{"formula": "H abstraction from Ru(acac)3* by the Ru(0001) surface to form Ru(CH3C(O)CHC(CH2)O)(acac)2* and H*", "case": "acac: acetylacetonate", "xc": "harmonic transition-state theory on r2SCAN+rVV10//rev-vdW-DF2", "remark": "the same calculation in rev-vdW-DF2 missed its lab check on barriers; an adsorbed state has a lower form, perhaps behind a barrier", "log10 of the forward rate constant in s⁻¹ (200 °C)": 13.0, "log10 of the forward rate constant in s⁻¹ (300 °C)": 13.1, "log10 of the forward rate constant in s⁻¹ (400 °C)": 13.1}
{"formula": "the reaction CCHCHCHCHC* → CHCHCHC* + CHC* on Mo(110)", "xc": "harmonic transition-state theory on optB88-vdW//rev-vdW-DF2", "remark": "the same calculation in rev-vdW-DF2 missed its lab check on barriers", "log10 of the forward rate constant in s⁻¹ (200 °C)": 7.6, "log10 of the forward rate constant in s⁻¹ (300 °C)": 8.6, "log10 of the forward rate constant in s⁻¹ (400 °C)": 9.3, "log10 of the backward rate constant in s⁻¹ (300 °C, per site at unit coverages)": 0.0}
{"formula": "the reaction Rh(acac)(CO)2* + H* → Rh(CO)2* + Hacac* on Rh(211)", "case": "Hacac: acetylacetone (enol), acac: acetylacetonate", "xc": "harmonic transition-state theory on rev-vdW-DF2", "remark": "this method missed its lab check on barriers", "log10 of the forward rate constant in s⁻¹ (200 °C, per site at unit coverages)": 4.8, "log10 of the forward rate constant in s⁻¹ (300 °C, per site at unit coverages)": 6.3, "log10 of the forward rate constant in s⁻¹ (400 °C, per site at unit coverages)": 7.3, "log10 of the backward rate constant in s⁻¹ (300 °C, per site at unit coverages)": 7.7}
{"formula": "surface reaction Mo(NH)Br3(ads) → Mo(NH)Br2(ads) + Br(ads) on the Mo/N-terminated (001) plane of β-Mo2N", "xc": "harmonic transition-state theory on rev-vdW-DF2", "remark": "this method missed its lab check on barriers; the program warned about an electronic state", "log10 of the forward rate constant in s⁻¹ (200 °C)": 10.1, "log10 of the forward rate constant in s⁻¹ (300 °C)": 10.6, "log10 of the forward rate constant in s⁻¹ (400 °C)": 10.9, "log10 of the backward rate constant in s⁻¹ (300 °C, per site at unit coverages)": 10.3}
{"formula": "the reaction CH2CH2OH* → CH2CHOH* + H* on Ir(111)", "xc": "harmonic transition-state theory on rev-vdW-DF2", "remark": "this method missed its lab check on barriers", "log10 of the forward rate constant in s⁻¹ (200 °C)": 8.9, "log10 of the forward rate constant in s⁻¹ (300 °C)": 9.8, "log10 of the forward rate constant in s⁻¹ (400 °C)": 10.4, "log10 of the backward rate constant in s⁻¹ (300 °C, per site at unit coverages)": 6.8}